Computed values

Crystal  Case  Functional  Remark  Result
the reaction MoOCl4* → MoCl4* + O* on Mo(110) precovered with 23.2 B per nm²  1.12 nm² cell  harmonic transition-state theory on r2SCAN+rVV10//rev-vdW-DF2  the same calculation in rev-vdW-DF2 missed its lab check on clean surfaces' barriers; an earlier saddle may be higher; may be too fast, as any rise to the separated fragments isn't counted  log10 of the reaction probability per incident gas molecule at 300 °C 0.0
reaction Ru(chd)(CO)3* → Ru(CO)3* + chd* on Ru(0001) precovered with 5.0 O per nm²  1.59 nm² cell, chd: 1,3-cyclohexadiene  harmonic transition-state theory on rev-vdW-DF2  this method missed its lab check on clean surfaces' barriers; the path may rise further; any barrier to entering the layer is left out; only an estimate, as no saddle converged; may be too fast, as any rise to the separated fragments isn't counted  log10(reaction probability per collision from the gas) at 300 °C, site blocking by the layer ignored -5.2
dissociation of adsorbed H₂O into adsorbed OH and H on O-precovered Rh(111) (7.9 O atoms per nm²)  slab cell with a surface area of 1.01 nm²  harmonic transition-state theory on RPBE//rev-vdW-DF2  the barrier may be too high, as the path starts above the reactants' lowest state; the layer rearranges into a higher form than its reference, and a lower one may exist; the search may have missed a lower arrangement of the layer  log10(reaction probability per collision from the gas) at 300 °C, site blocking by the layer ignored -20.7
reaction AlH2(acac)* → AlH(acac)* + H* on Al-terminated θ-CuAl2(001)  acac: acetylacetonate  harmonic transition-state theory on rev-vdW-DF2  this method missed its lab check on barriers  log10 of the reaction probability per incident gas molecule at 300 °C 0.0
surface reaction Si₃H₈(ad) → SiH₃SiH₂SiH₂(ad) + H(ad) on the Si termination of tetragonal MoSi₂(112) in the presence of preadsorbed Si (16.9 atoms per nm²)  slab cell with a surface area of 1.24 nm²  harmonic transition-state theory on rev-vdW-DF2  this method missed its lab check on clean surfaces' barriers; the layer has a lower arrangement that the search missed; the surface itself rearranges; counts from the reactant's rearranged layer  log10 of the reaction probability per incident gas molecule at 300 °C -3.8
reaction AlH3(N(CH3)3)* → AlH2(N(CH3)3)* + H* on Ir(111) precovered with 11.6 F per nm²  slab cell with a surface area of 1.03 nm²  harmonic transition-state theory on r2SCAN+rVV10//rev-vdW-DF2  the same calculation in rev-vdW-DF2 missed its lab check on clean surfaces' barriers; the saddle has no imaginary mode on a rigid slab; may be too fast, as any rise to the separated fragments isn't counted  log10(reaction probability per collision from the gas) at 300 °C, site blocking by the layer ignored 0.0
surface reaction AlClI₂_ads → AlI₂_ads + Cl_ads on CoAl(110), Al/Co termination  -  harmonic transition-state theory on r2SCAN+rVV10//rev-vdW-DF2  the same calculation in rev-vdW-DF2 missed its lab check on barriers; the slab's lower magnetic state isn't used  log10 of the reaction probability per incident gas molecule at 300 °C 0.0